Simulation summary

crystal & symmetry & method & result \\
\hline
monoclinic CsNaCoCl$_{4}$ & P2$_{1}$/m, no. 11 & HSE06 & size of the largest magnetic moment inside any cobalt atomic sphere 2.58 Bohr magnetons \\
triclinic Ca$_{2}$U$_{2}$O$_{7}$ & P$\bar{1}$, no. 2 & HSE06 & size of the largest magnetic moment inside any uranium atomic sphere 0.85 Bohr magnetons \\
monoclinic Yb$_{2}$Ti$_{2}$O$_{5}$Se$_{2}$ & C2/m, no. 12 & HSE06 & size of the largest magnetic moment inside any ytterbium atomic sphere 0.98 Bohr magnetons \\
triclinic MgMn$_{2}$Sb$_{4}$O$_{12}$ & P1, no. 1 & HSE06 & size of the largest magnetic moment inside any manganese atomic sphere 4.16 Bohr magnetons \\
rhombohedral Cd$_{4}$CrPaO$_{8}$ & R3m, no. 160 & HSE06 & size of the largest magnetic moment inside any chromium atomic sphere 2.46 Bohr magnetons \\
tetragonal NaCuRhF$_{6}$ & P4$_{2}$nm, no. 102 & HSE06 & size of the largest magnetic moment inside any copper atomic sphere 0.84 Bohr magnetons \\
monoclinic MnAuBr$_{6}$ & C2/m, no. 12 & HSE06 & size of the largest magnetic moment inside any manganese atomic sphere 3.96 Bohr magnetons \\
monoclinic K$_{2}$Tl$_{3}$OsO$_{6}$ & C2/m, no. 12 & HSE06 & size of the largest magnetic moment inside any osmium atomic sphere 0.42 Bohr magnetons \\
NaAg2CeCl8 & P2/m & HSE06 & size of the largest magnetic moment inside any silver atomic sphere 0.21 Bohr magnetons; size of the largest magnetic moment inside any chlorine atomic sphere 0.16 Bohr magnetons \\
monoclinic Mg$_{2}$Ta$_{2}$VO$_{8}$ & C2/c, no. 15 & HSE06 & size of the largest magnetic moment inside any vanadium atomic sphere 2.22 Bohr magnetons \\
orthorhombic FrLuCuS$_{3}$ & Cmcm, no. 63 & HSE06 & size of the largest magnetic moment inside any copper atomic sphere 0.46 Bohr magnetons; size of the largest magnetic moment inside any sulfur atomic sphere 0.14 Bohr magnetons \\
MnAl2I8 & C2/m & HSE06 & size of the largest magnetic moment inside any manganese atomic sphere 4.62 Bohr magnetons \\
BaMnP2O7 & P-1 & HSE06 & size of the largest magnetic moment inside any manganese atomic sphere 4.20 Bohr magnetons \\
Cs2RbV3F12 & P-1 & HSE06 & size of the largest magnetic moment inside any vanadium atomic sphere 1.51 Bohr magnetons \\
monoclinic LaCeBr$_{5}$ & P2$_{1}$/m, no. 11 & HSE06 & size of the largest magnetic moment inside any cerium atomic sphere 1.20 Bohr magnetons; size of the largest magnetic moment inside any lanthanum atomic sphere 0.14 Bohr magnetons \\
monoclinic CsPdI$_{2}$Br$_{6}$ & C2, no. 5 & HSE06 & size of the largest magnetic moment inside any palladium atomic sphere 0.51 Bohr magnetons; size of the largest magnetic moment inside any bromine atomic sphere 0.13 Bohr magnetons \\